Calculated properties

| Compound | Space group | Case | Theory | Remark | Result |
|---|---|---|---|---|---|
| Ru | P63/mmc | Cu on Ru's site | PBEsol on r2SCAN geometries | not checked against measurements | solution energy (against bulk Cu) 0.98 eV |
| (110) ZnF2 | - | reaction Zn* + F* + HI(g) → ZnI* + HF(g) at a top Zn atom (originally bonded to 5 F), surface area of 1.65 nm² per cell | HSE06-D3(BJ)//r2SCAN+rVV10 | not checked against measurements | reaction energy of the ligand's uptake -0.62 eV |
| low-density a-InGaZnO4 model with ρ = 5.53 g·cm⁻³ | - | O atom (bonded to 1 In and 3 Zn; 2.90 Å from the defect) at interstitial H (charge -1; as H on metal; nearest metals In at 2.0 Å, In at 2.0 Å, Zn at 2.4 Å, Zn at 2.9 Å and In at 3.1 Å) | LAK on r2SCAN geometries | such values missed their lab check; a learned potential made the glass; usually not the lowest form at this charge | quadrupole coupling C_Q of ¹⁷O 2.47 MHz |
| α-quartz silicon dioxide | - | Zn_Si defect, charge -1, spin 1/2, about C2 symmetry, nucleus: Zn with 4 O at 1.84 to 1.86 Å, part of the defect, 1.84 Å from the atom with the most spin | DD-PBE0 on HSE06 geometries | - | quadrupole coupling eQVzz/h of ⁶⁷Zn -24.2 MHz; net spin on the atom (in its Voronoi cell) 0.150 electrons |
| reaction Co(Me-amd)2* → Co(CH3NC(CH3)NCH2)(Me-amd)* + H* on Al/Co-terminated CoAl(110) | - | Me-amd: N,N'-dimethylacetamidinate | rev-vdW-DF2 | - | C-H distance in the transition state (breaking bond) 1.48 Å; magnitude of the transition state's imaginary frequency (rigid slab) 830 cm-1; net Bader charge on the adsorbate in the transition state -1.17 e; zero-point correction to the forward barrier -0.16 eV |
| beta-silicon nitride | P6_3/m, no. 176 | O_i-H_i associate, most favourable atomic arrangement for each defect charge | HSE06 | not checked against measurements | lowest principal value of the elastic dipole (positive if it expands the crystal) (charge +1, Fermi level at the valence band top) 3.4 eV; middle principal value of the elastic dipole (positive if it expands the crystal) (charge +1, Fermi level at the valence band top) 3.6 eV; highest principal value of the elastic dipole (positive if it expands the crystal) (charge +1, Fermi level at the valence band top) 8.9 eV |
| molybdenum | Im-3m, no. 229 | (111) surface, 15.5 Å thick slab, relaxed (1×1) surface cell, cleaved between planes 0.91 Å apart, topmost Mo atom | r2SCAN | - | outward displacement from the bulk site -0.27 Å; lateral displacement from the bulk site 0.00 Å; Bader charge -0.10 e; shortest Mo-Mo distance 2.446 Å |
| Ru(dmbd)(CO)3 adsorbed on Al-terminated RuAl(100) precovered with 4.3 C2H5 per nm² | - | 1.61 nm² cell, dmbd: 2,3-dimethylbutadiene | RPBE//rev-vdW-DF2 | the same calculation in rev-vdW-DF2 missed its lab check on clean surfaces; it binds differently on the clean surface | change in adsorption energy from the clean surface (positive if weaker) 0.15 eV |
| hydroxylated α-Al2O3(0001) (15.3 bridging OH/nm²) | - | C atom (in C9H21O3Ti; bonded to 3 H and C; one of 6 alike) of the adsorbed product of the step O-H* + Ti(OiPr)4 → O-Ti(OiPr)3* + iPrOH, θ = 0.73 nm⁻² | r2SCAN on r2SCAN+rVV10 geometries | the product may have lower forms | Bader charge of C (ground state) 0.01 e; Bader charge of C (with the core hole, counting its charge) -1.11 e; adsorbate's gain of Bader electrons with the core hole (which overstates the charge transfer) 0.11; range of the initial-state C 1s shifts over the like atoms (highest less lowest) 0.21 eV |
| boron–antimony neutral-atom pair in isolation | - | state: lowest found, energy reference: free atoms | scalar-relativistic LDA | not checked against measurements | interaction energy (0.9 Å apart) 71.51 eV; interaction energy (1 Å apart) 45.52 eV; interaction energy (1.1 Å apart) 28.86 eV; interaction energy (1.2 Å apart) 17.68 eV; interaction energy (1.3 Å apart) 10.02 eV; interaction energy (1.4 Å apart) 4.792 eV |
| baddeleyite (zirconium dioxide) | - | Cu_Zr defect | DD-RSH-CAM | a further charge may be stable; this method missed its lab check | lowest stable charge -3 e |
| clean Cu(111) | - | C atom (in C2H6N; bonded to 3 H and N; one of 2 alike) of the adsorbed product of the step SiMe3* → SiMe2* + Me* (earlier: SiMe3(NMe2) dissociates at its bond to NMe2), θ = 1.14 nm⁻² | RPBE ΔSCF on r2SCAN+rVV10 geometries | its lab check passed, but had no case like this; the product may have lower forms | core-level C 1s binding energy (from the Fermi level, calibrated to one measured line) 285.06 eV |
| molybdenite (molybdenum disulphide) | P6_3/mmc, no. 194 | Bi_Mo defect | HSE06 | this method missed its lab check | highest stable charge 0.00 e |
| magnesium- and tin-codoped wurtzite AlN, with 12.5% and 12.5% of cation sites occupied, respectively | - | single-domain, fully relaxed Al36Mg6Sn6N48 supercell, one special quasi-random structure | r2SCAN+rVV10 | this method missed its lab check | piezoelectric constant d33 7.0 pm/V; piezoelectric constant d31 -2.9 pm/V; piezoelectric constant d15 -3.5 pm/V; piezoelectric constant d33,f of a clamped film (along c) 5.14 pm/V |
| (0001)-oriented SiC (4H polytype) with one hydrogen atom bonded to each uppermost silicon atom | - | band of the rock of CH3 bonded to Si (the 2nd highest in wavenumber of 3 such; 2 modes per cell) at the reacting site after the step Si-H* + SiMe3(NMe2) → Si-SiMe3* + HNMe2, in-plane cell area of 1.0 nm² | r2SCAN+rVV10 | the product may have lower forms | harmonic wavenumber (intensity-weighted mean) 765 cm-1 |
| p(2×2)-reconstructed Si(100) slab (initially adsorbate-free, tilted dimers) with F added at a surface density of 8.5 nm⁻² | - | recoil ejection of SiF2 from the surface, SiF2 recoiling as a unit along the outward normal, bound to the surface by 2 Si–Si bonds, its Si initially 1.49 Å below the uppermost atom, 1.18 nm² supercell at 0 K | r2SCAN molecular dynamics | not checked against measurements; may be off, as the trajectory didn't conserve energy well | outward kinetic energy left to the SiF2 once it has escaped (estimated after a recoil of 5.12 eV) 0.08 eV |
| electron ionization of gaseous ZrCl2(NH2)2 with neutral loss of ZrCl2(NH2) to leave NH2⁺ and 2 free electrons | - | - | ωB97M-V//ωB97X-D3(BJ) | not checked against measurements | thermochemical threshold energy at 0 K 15.33 eV |
| an isolated pair of neutral B and In atoms | - | lowest electronic state found, relative to the separate atoms | scalar-relativistic r2SCAN | not checked against measurements | interaction energy (0.125 Å apart) 11138.5 eV; interaction energy (0.15 Å apart) 8113.6 eV; interaction energy (0.2 Å apart) 4794.3 eV; interaction energy (0.25 Å apart) 3024.9 eV; interaction energy (0.3 Å apart) 1987.6 eV; interaction energy (0.35 Å apart) 1361.2 eV |
| HCOOH on the unhydroxylated, clean rutile SnO2(110) slab | - | coverage 0.78 per nm², reacted: split into CHO2 (on Sn) and H (on O), 1 O-H bond opened | rev-vdW-DF2//r2SCAN+rVV10 | depends on the slab's thickness; other products may be lower | reactive adsorption energy from the gas (negative if exothermic) -2.56 eV |
| gas-phase ion-pair formation e⁻ + CH2=CHCN → CHCHCN⁺ (rearranged) + H⁻ + e⁻ | - | parent molecule: acrylonitrile | B2GP-PLYP-D3(BJ)//ωB97X-D3(BJ) | not checked against measurements | thermochemical threshold energy at 0 K 13.16 eV |
| monoclinic hafnia | P2_1/c, no. 14 | Cu_Hf defect, μ_tot(q = 0) = 1 μB, μ_tot(q = -1) = 2 μB, q = -1 in a metastable atomic configuration | r2SCAN | the same atoms are lower as another defect | mass-weighted displacement ΔQ between the charge states (0/-1) 8.85 amu^½ Å; largest displacement of an atom between the charge states (0/-1) 0.93 Å |
| (010)-oriented 180° domain boundary in polar orthorhombic Hf0.75Zr0.25O2, space group Pca2_1 | - | with the tetragonal pattern kept and the polar layers in register, cations ordered with one Zr in each 12-atom cell | r2SCAN+rVV10 | not checked against measurements | calculated band gap (of a single domain, on the supercell's k-mesh) 4.70 eV; calculated band gap (with the walls, on the supercell's k-mesh) 4.60 eV; valence band edge relative to a single domain's 0.12 eV; conduction band edge relative to a single domain's 0.02 eV |
| I-loss channel forming AsO2⁻ in DEA to gaseous AsO2I | - | - | CCSD(T)//ωB97X-D3(BJ) | not checked against measurements | thermochemical threshold energy at 0 K -1.99 eV |
| Pt single atom + V_S(top) in free-standing GaS monolayer | - | - | HSE06+rVV10 on r2SCAN+rVV10 geometries | the same calculation in r2SCAN+rVV10 missed its lab check; the path crosses beside the opening | energy relative to the free atom (at the transition state for passing through) -2.71 eV; energy relative to an adatom on the pristine sheet (at the transition state for passing through) 0.66 eV |
| In-Zn-O in the amorphous phase (In:Zn at. ratio 1:5) | - | O atom (bonded to 4 Zn; 3.19 Å from the defect) at interstitial H (charge -1; as H on metal; nearest metals Zn at 1.6 Å, Zn at 1.7 Å, Zn at 2.7 Å, Zn at 2.7 Å and Zn at 2.8 Å) | r2SCAN | not checked against measurements; a learned potential made the glass; usually not the lowest form at this charge; without the cell's charged background, about 0.2 eV higher per unit of positive charge; with the core hole its sign may differ | initial-state O 1s binding-energy shift (relative to its element's mean in the defect-free film) 0.05 eV; initial-state O 1s binding-energy shift (relative to the same atom without the defect) 0.04 eV |
| niobium disilicide | P6_222, no. 180 | substrate-free layer, 0.44 nm thick, parallel to the (0001) plane, d = 2 ML, current parallel to [11-20], T = 300 K | RPBE on rescaled r2SCAN geometries | not checked against measurements | ballistic conductance per width 3.74 G₀/nm; ballistic conductance per cross-sectional area 0.654 ×10¹⁵ S/m²; ratio to the bulk's ballistic conductance per area 1.85; ratio to the bulk's conductivity (at the same constant relaxation time) 2.45 |
| C-type Dy2O3 | - | Ge on Dy's site, on the 8a site with 6 O neighbours at a mean 2.28 Å | r2SCAN with HSE06 band edges | this method missed its lab check | highest stable charge 1 e; lowest stable charge -1 e |
| gas-phase dissociative electron attachment e⁻ + BH2(OiPr) → BH(OiPr)⁻ + H | - | - | ωB97M-V//ωB97X-D3(BJ) | not checked against measurements | thermochemical threshold energy at 0 K 4.30 eV |
| a shorted capacitor of polar (Pca21) Hf0.5Zr0.5O2 (001) between Mo(110) electrodes | - | 8 cation planes thick, ordered alloy, bcc Mo strained to fit the film, abrupt single-domain model, polarization counted from cubic fluorite, with 1 O added for each outermost cation at its top interface, polarized toward the top interface | LDA on r2SCAN+rVV10 geometries | not checked against measurements | shift of the top interface's electron barrier from the stoichiometric interface's 0.16 eV |
| gaseous ReF4 | - | name: rhenium tetrafluoride | binary-encounter-Bethe (BEB) theory on Hartree-Fock orbitals with an ωB97M-V threshold | not checked against measurements; Hartree-Fock's electronic state may differ from DFT's | peak total electron-impact ionization cross section 7.64 Å²; electron energy at the peak of the ionization cross section 118 eV |
| Ir | Fm-3m | O-O pair (O off-centre on a vacant Ir site), 108-site supercell, 2.41 Å apart, on lattice sites 2.72 Å apart, sharing no host neighbours, one O beside 2 Ir, one O beside 3 Ir | r2SCAN | - | change in the relaxation volume on pairing -0.1 Å³; largest displacement of a host atom 0.14 Å; Bader charge of O (the lower of its 2 distinct values) -0.78 e; Bader charge of O (the higher of its 2 distinct values) -0.74 e; shortest O-Ir distance (the lower of its 2 distinct values) 1.94 Å; shortest O-Ir distance (the higher of its 2 distinct values) 1.98 Å |
| one W atom on suspended single-layer 1T-HfS2 with a closest-spaced pair of V_S, one per face | - | - | RPBE on r2SCAN+rVV10 geometries | the same calculation in r2SCAN+rVV10 missed its lab check | binding energy (at its deepest site, against the free atom, positive if bound) 4.66 eV; energy relative to the free atom (at the transition state for passing through) -3.12 eV; energy relative to an adatom on the pristine sheet (at its deepest site) -0.60 eV; energy relative to an adatom on the pristine sheet (at the transition state for passing through) 0.95 eV |